{"compound": "Sr2IrH5", "space_group": "No. 107", "system": "uniaxial strain ∥ [001]: +1.2%", "method": "PET-OMAD-S (machine-learned potential)", "volume [Å³ per atom]": 13.5}
{"compound": "aluminum niobate (AlNbO4)", "space_group": "No. 216", "method": "r2SCAN+D3(BJ)-ATM", "remark": "without LO-TO splitting", "top zone-centre optical mode [1/cm]": 1047}
{"compound": "La2SbSe", "space_group": "No. 12", "method": "HSE06", "theoretical band gap [eV]": 0.00}
{"compound": "NbVO5", "space_group": "Ama2", "method": "HLE16", "remark": "doubtful", "hole effective mass (harmonic mean over directions) [m0]": 4.151}
{"compound": "MoRu3Al2", "space_group": "No. 123", "method": "AM05", "volume [Å³ per atom]": 13.6}
{"compound": "MoI6", "space_group": "No. 148", "system": "pressure: 8 GPa", "method": "LDA", "softest optical mode frequency at q = 0 (negative if unstable) [1/cm]": 66.38}
{"compound": "La4N2S3", "space_group": "C2/c", "method": "DD-PBE0", "theoretical minimum vertical band gap [eV]": 2.816}
{"compound": "In2Ga2NSb3", "space_group": "No. 8", "system": "pressure: 3 GPa", "method": "PET-MAD-S 1.6 (machine-learned potential)", "remark": "without LO-TO splitting", "top zone-centre optical mode [1/cm]": 575}
{"compound": "AuAg4In", "space_group": "No. 156", "method": "PET-OMAD-S (machine-learned potential)", "volume [Å³ per atom]": 17.6}
{"compound": "BiSeO", "space_group": "No. 139", "method": "PET-OMat-S (machine-learned potential)", "volume [Å³ per atom]": 21.2}
{"compound": "ordered SrGa0.5Al0.5", "space_group": "No. 160", "method": "HSE06+D3(BJ)", "remark": "doubtful: differences from other cells or methods may come from unequal k-meshes, smearings or other settings; without LO-TO splitting", "top zone-centre optical mode [1/cm]": 329}
{"compound": "Hg2Mg4S3Se3", "space_group": "P3m1", "method": "SevenNet-0 (machine-learned potential)", "Hill shear modulus [GPa]": 15.21, "VRH-averaged elastic modulus E [GPa]": 41.18, "C11 [GPa]": 68.46, "C12 [GPa]": 41.64, "C13 [GPa]": 31.09, "C33 [GPa]": 78.09}